Calculated properties

PBEsol run on HfZr2NiRu2 (space group I4mm, no. 107) (remark: doubtful: the cell and its end members may not have kept one structure) finished: formation energy referenced to the P4/mmm phases of HfZr2Ru3 and HfZr2Ni3 = 28.60 meV/atom
r2SCAN run on Hf2Zr4Ni5Ru (space group I4mm, no. 107) (remark: doubtful: the cell and its end members may not have kept one structure) finished: formation energy referenced to the P4/mmm phases of HfZr2Ru3 and HfZr2Ni3 = 13.11 meV/atom